First-principles data

At the r²SCAN level, a Zn atom (bonded to 4 O; 3.60 Å from the defect) at interstitial H (charge +1; as a hydroxyl; nearest metals Zn at 2.4 Å, Zn at 2.6 Å, Zn at 3.1 Å, Ga at 3.1 Å and Zn at 3.1 Å) in a-Ga-Zn-O (cation ratio Ga:Zn = 1:5) (remark: not checked against measurements; a learned potential made the glass; without the cell's charged background, about 0.2 eV higher per unit of positive charge; with the core hole its sign may differ) shows an initial-state ΔBE(Zn 1s) vs. the Zn mean in the defect-free film of -0.11 eV and a defect-induced initial-state shift in the Zn 1s binding energy of the same atom of 0.04 eV.